Q: What does PBEsol give for neutral interstitial Li (Li_i) in RbCl2F (P4/mmm) (32-site supercell)?
A: The total magnetization of the cell is 1 μ_B and the largest atomic spin magnetic moment is 0.377 μ_B.

Q: What does r2SCAN give for ordered Sr2Si0.5Ge0.5O4 (Pc) (remark: doubtful)?
A: The direction-averaged hole mass m_h (harmonic mean) is 2.928 mₑ.